Simulation summary

Within r2SCAN meta-GGA, the (100) face of potassium zinc orthophosphate in #4 is found to have an ionization potential of 5.56 eV. Within r2SCAN meta-GGA, the (001) face of copper(II) orthovanadate in #2 is found to have an ionization potential of 6.81 eV.